orthorhombic MgGeAsP (I2_12_12_1) by DFT-HSE06 => computed band gap Eg 2.0 eV
Sm4Al2O9 (P21/c) by DFT-r2SCAN => formation enthalpy -3.6 eV/atom
niningerite (MgS), temperature: 300, grain: 20 by Boltzmann equation in PBEsol => average phonon thermal conductivity at 300 K from Boltzmann transport with the PBEsol functional 17.61 W/(m K), smallest principal value of the PBEsol BTE lattice thermal conductivity tensor at 300 K 17.61 W/(m K), max/min anisotropy ratio of κ_lat at 300 K from Boltzmann transport calculations using the PBEsol functional 1.00, average fractional linewidth Γ/ω at T = 300 K from the phonon BTE with PBEsol force constants 1.34 %, ratio of off-diagonal to total phonon thermal conductivity at 300 K in a PBEsol BTE calculation 1.01 %, mean phonon thermal conductivity κph at 300 K and 20 nm grain size from the Boltzmann transport equation with PBEsol force constants 8.02 W/(m K)
C12H11BNF3 (P1) by r²SCAN+rVV10 => bulk modulus B0 11 GPa
Sc2Te3 (Fddd) by DFT-HSE06 => computed minimum direct energy gap 0.69 eV, density 5.21 g cm⁻³, formation energy with respect to competing phases -64 meV per atom [observed: Sc2Te3 (hexagonal): density 5.29 g/cm³ (298 K)]
tetragonal strontium lanthanum carbide (SrLaC4) (I4_1/amd) by DFT-r2SCAN => formation enthalpy -0.2 eV/atom
tetragonal CoZn2Al6 intermetallic (I4/mmm), spin-orbit: if heavy by DFT-r2SCAN => electrical resistivity of a square nanowire 8 nm wide at 300 K (r2SCAN, with any SOC correction) 20.8 μΩ-cm
rhombohedral Tl4Ge8S3 (R-3m) by r²SCAN+rVV10 => density 6.41 g cm⁻³, formation energy with respect to competing phases 36 meV per atom, cohesive energy of the solid 3.60 eV/atom
tetragonal iron cobalt nickel silicide (Fe3Co2NiSi2) (P-4m2), temperature: 600 by Boltzmann equation in r²SCAN => mean relative phonon linewidth at 600 K (BTE, r2SCAN) 1.80 %, r2SCAN BTE coherent share of κ_lat at 600 K 6.00 %
orthorhombic neodymium tungsten nitride (NdWN3) (Pna2_1) by DFT-r2SCAN => formation enthalpy -1.2 eV/atom
monoclinic CuP2Se (C2/m) by DFT-r2SCAN => density 4.40 g cm⁻³, formation energy with respect to competing phases 49 meV per atom, cohesive energy of the solid 3.43 eV/atom
triclinic NiGe2SiO7 (P1) by r²SCAN+U => bulk modulus B0 166 GPa